First-principles data

Cu_i–Ga_Si in c-silicon (q = 0) was studied in r²SCAN (remark: such values missed their lab check; one k-point can split like atoms by about 0.3 eV; the frozen core may make Si's shifts 10 to 20% too large), where its mean initial-state Si 2p binding energy shift of 3 atoms at 2.3 Å from the defect centre, relative to the pristine crystal equals -0.15 eV, its mean initial-state Si 2p binding energy shift of 3 atoms at 3.1 Å from the defect centre, relative to the pristine crystal equals 0.17 eV, its initial-state Si 2p core-level binding energy shift relative to the pristine crystal for an atom 3.5 Å from the defect center equals -0.21 eV, its mean initial-state Si 2p binding energy shift of 2 atoms at 3.6 Å from the defect centre, relative to the pristine crystal equals 0.20 eV, its initial-state Si 2p core-level binding energy shift relative to the pristine crystal for an atom 3.7 Å from the defect center equals 0.19 eV and its initial-state Si 2p core-level binding energy shift relative to the pristine crystal for an atom 4.0 Å from the defect center equals -0.05 eV.